Sn4NiPd (P4/mmm) by SCAN → mean density of states in a window of roughly ±0.4 eV centred on EF 0.367 states/eV per atom
NiIrBa2O6 (Fm-3m) by DFT-LDA → mean density of states in a window of roughly ±0.4 eV centred on EF 0.987 states/eV per atom, maximum site-projected spin moment 0.000 μB, spin polarization near the Fermi level -9.76 %
Cu2BaSi2N (Fmmm) by HSE12 → mean density of states in a window of roughly ±0.4 eV centred on EF 0.233 states/eV per atom, maximum phonon frequency at Γ (simulation cell) 977.6 cm⁻¹
LaAuGa (Imm2) by HISS → mean density of states in a window of roughly ±0.4 eV centred on EF 0.335 states/eV per atom